First-principles data

compound & symmetry & theory & remark & maximum local magnetic moment [μ_B] & μ_0M_s [T] & absolute value of the spin polarization at EF [%] & E(lowest non-FM order) − E(FM) [meV per magnetic atom] \\
\hline
Co2P & P-62m & DFT (PBE) & - & 0.82 & 0.39 & 86 & 23 \\
Mn3Pd4Pb & P4/mmm & DFT (r2SCAN) & - & 4.27 & 0.00 & 0.0 & -71 \\
TlMnO3 & R-3 & r²SCAN+U & - & 3.80 & 0.80 & 78 & 78 \\
Mn4Pd5Sn4 & P-4m2 & DFT (r2SCAN) & the magnetic order is undecided & 4.24 & 0.82 & 17 & 2 \\